First-principles data

[r2SCAN+rVV10//rev-vdW-DF2] HCHO* → HCO* + H* on the Si-terminated TaSi₂(101̄2) surface (remark: the same calculation in rev-vdW-DF2 missed its lab check; the surface itself rearranges): forward barrier Ea,fwd, referenced to the adsorbed reactant = 1.19 eV, ETS relative to the gas-phase reactant = -1.00 eV
[r2SCAN+rVV10//rev-vdW-DF2] AlHCl_ad → AlH_ad + Cl_ad on Al-terminated γ-TiAl (110) (remark: the same calculation in rev-vdW-DF2 missed its lab check; the slab's lower magnetic state isn't used): forward barrier Ea,fwd, referenced to the adsorbed reactant = 0.34 eV
[rev-vdW-DF2] fluorine transfer from adsorbed Al(N(CH₃)₂)F to the Al/Co-terminated CoAl(110) surface leaving adsorbed Al(N(CH₃)₂) (remark: this method missed its lab check): forward barrier Ea,fwd, referenced to the adsorbed reactant = 0.99 eV
[RPBE//rev-vdW-DF2] CHCC* → CH* + C2* step on the Ni-terminated (100) facet of δ-Ni₂Si, indexed with b < a < c: forward barrier Ea,fwd, referenced to the adsorbed reactant = 1.51 eV
[rev-vdW-DF2] the reaction CH3NCH* → CH3N* + CH* on Al/Sc-terminated Al3Sc(111) (remark: this method missed its lab check): forward barrier Ea,fwd, referenced to the adsorbed reactant = 0.80 eV
[optB88-vdW//rev-vdW-DF2] scission of surface-bound SiH₂CH₃ into surface-bound CH₃ and SiH₂ on the Co/Si termination of CoSi₂(110) (remark: the same calculation in rev-vdW-DF2 missed its lab check): forward barrier Ea,fwd, referenced to the adsorbed reactant = 1.18 eV
[RPBE//rev-vdW-DF2] Ir(CH₂CHCH₂)₂* → Ir(CH₂CHCH₂)* + CH₂CHCH₂* on Ir(211): forward barrier Ea,fwd, referenced to the adsorbed reactant = 0.27 eV
[optB88-vdW//rev-vdW-DF2] the reaction Ru(EtCp)(dmpd)* → Ru(CH3C(CH)CHC(CH2)CH3)(EtCp)* + H* on Ru(0001) precovered with 0.6 dmpd per nm², 1.59 nm² cell, dmpd: 2,4-dimethylpentadienyl (remark: the same calculation in rev-vdW-DF2 missed its lab check on clean surfaces' barriers): forward barrier Ea,fwd, referenced to the adsorbed reactant = 0.67 eV
[rev-vdW-DF2] decomposition of chemisorbed or physisorbed SiF₃CH₃ to surface-bound SiF₂CH₃ and F on Ni/Si-terminated NiSi(111) (remark: this method missed its lab check): forward barrier Ea,fwd, referenced to the adsorbed reactant = 0.84 eV, ETS relative to the gas-phase reactant = 0.53 eV
[r2SCAN+rVV10//rev-vdW-DF2] breakup of surface-bound SiCl₃ into an adsorbed SiCl₂ fragment and one chlorine adatom on the scandium/silicon-terminated (010) face of ScSi (c the shortest axis, b the longest) (remark: the same calculation in rev-vdW-DF2 missed its lab check; the program warned about an electronic state; the saddle has no imaginary mode on a rigid slab; the barrier may be too low, as DFT didn't follow the whole path): forward barrier Ea,fwd, referenced to the adsorbed reactant = 0.01 eV
[RPBE//rev-vdW-DF2] the reaction Al(CH3)I* → Al(CH3)* + I* on Al-terminated θ-CuAl2(001): forward barrier Ea,fwd, referenced to the adsorbed reactant = 0.24 eV
[rev-vdW-DF2] decomposition of adsorbed Mo(HBr)(NH₂) to adsorbed Mo(NH₂) and HBr over the Mo/N-terminated (001) surface of β-Mo₂N (remark: this method missed its lab check): forward barrier Ea,fwd, referenced to the adsorbed reactant = 0.43 eV
[rev-vdW-DF2] the reaction Si(CH3)(OH)* → CH3* + SiOH* on Mo(110) (remark: this method missed its lab check): forward barrier Ea,fwd, referenced to the adsorbed reactant = 0.58 eV
[optB88-vdW//rev-vdW-DF2] the reaction Ta((CH3)3CN)(N(CH3)2)3(NH2)* → Ta((CH3)3CN)(N(CH3)2)2(NH2)* + N(CH3)2* on N-terminated ε-TaN(10-11) (remark: the same calculation in rev-vdW-DF2 missed its lab check): forward barrier Ea,fwd, referenced to the adsorbed reactant = 0.54 eV
[RPBE//rev-vdW-DF2] decomposition of surface-bound CHNH to surface-bound CH and NH on silicon-terminated tetragonal WSi₂(112) (remark: the surface itself rearranges): forward barrier Ea,fwd, referenced to the adsorbed reactant = 0.98 eV
[RPBE//rev-vdW-DF2] decomposition of chemisorbed or physisorbed NH₂ to surface-bound NH and H on Al/Rh-terminated RhAl(110): forward barrier Ea,fwd, referenced to the adsorbed reactant = 1.06 eV
[RPBE//rev-vdW-DF2] dissociation of adsorbed CH₃N into adsorbed CH₃ and N on Cu(111): forward barrier Ea,fwd, referenced to the adsorbed reactant = 2.20 eV
[RPBE//rev-vdW-DF2] SiH(a) → H(a) + Si(a) on the (211) face of rhodium precovered with silicon at 20.6 atoms/nm², 1.07 nm² of surface per periodic cell (remark: the surface itself rearranges; the layer rearranges into a lower form than its reference; the layer has a lower arrangement that the search missed; the barrier may be too high, as the path starts above the reactants' lowest state; counts from the reactant's rearranged layer; the top may be too high, as its layer is in a higher form than the reactant's; a lower path, on which other bonds change too, may exist): forward barrier Ea,fwd, referenced to the adsorbed reactant = 1.35 eV
[RPBE//rev-vdW-DF2] the reaction SiBrCl* → SiBr* + Cl* on Si-terminated HfSi(210) (axes b < c < a): forward barrier Ea,fwd, referenced to the adsorbed reactant = 0.11 eV
[optB88-vdW//rev-vdW-DF2] the reaction CH3CH2C* → CH3CHC* + H* on Mo/Si-terminated tetragonal MoSi2(110) (remark: the same calculation in rev-vdW-DF2 missed its lab check): forward barrier Ea,fwd, referenced to the adsorbed reactant = 0.63 eV
[RPBE//rev-vdW-DF2] Ni–ligand bond scission in Ni(CH₃N(CH₃)CH₂C(CH₃)O)* forming Ni* and CH₃N(CH₃)CH₂C(CH₃)O* on NiSi₂(111) with Si termination (remark: the surface itself rearranges; an earlier saddle may be higher): forward barrier Ea,fwd, referenced to the adsorbed reactant = 0.50 eV
[optB88-vdW//rev-vdW-DF2] CH₂OH* → CHOH* + H* on the Al-terminated Al₃Ti(110) surface (remark: the same calculation in rev-vdW-DF2 missed its lab check): forward barrier Ea,fwd, referenced to the adsorbed reactant = 1.08 eV
[rev-vdW-DF2] elementary step SiBrCH₃* → CH₃* + SiBr* over the Si termination of C49-TiSi₂(021) indexed with a < c < b (remark: this method missed its lab check): forward barrier Ea,fwd, referenced to the adsorbed reactant = 1.26 eV
[r2SCAN+rVV10//rev-vdW-DF2] scission of surface-bound Ti(NH₃)Cl into surface-bound TiCl and NH₃ on the N/Ti termination of TiN(100) (remark: the same calculation in rev-vdW-DF2 missed its lab check): forward barrier Ea,fwd, referenced to the adsorbed reactant = 0.44 eV
[rev-vdW-DF2] the reaction CHCCCHCHC* → CCHCHCCC* + H* on Al/Ir-terminated IrAl(110) (remark: this method missed its lab check): forward barrier Ea,fwd, referenced to the adsorbed reactant = 0.90 eV
[RPBE//rev-vdW-DF2] CH₃C(CH₂)CH₂* → CH₃C(CH)CH₂* + H* on the Al-terminated Al₃Ta(110) surface: forward barrier Ea,fwd, referenced to the adsorbed reactant = 1.47 eV
[r2SCAN+rVV10//rev-vdW-DF2] the reaction SiI* → I* + Si* on Co/Si-terminated CoSi(100) (remark: the same calculation in rev-vdW-DF2 missed its lab check; the slab's lower magnetic state isn't used): forward barrier Ea,fwd, referenced to the adsorbed reactant = 0.20 eV
[RPBE//rev-vdW-DF2] decomposition of chemisorbed or physisorbed AlCl₂F to surface-bound AlClF and Cl on Al/Ni-terminated NiAl(110): forward barrier Ea,fwd, referenced to the adsorbed reactant = 0.42 eV, ETS relative to the gas-phase reactant = -0.53 eV
[r2SCAN+rVV10//rev-vdW-DF2] Al(CH₃)F* → Al(CH₃)* + F* on the Al-terminated RuAl(100) surface (remark: the same calculation in rev-vdW-DF2 missed its lab check): forward barrier Ea,fwd, referenced to the adsorbed reactant = 1.14 eV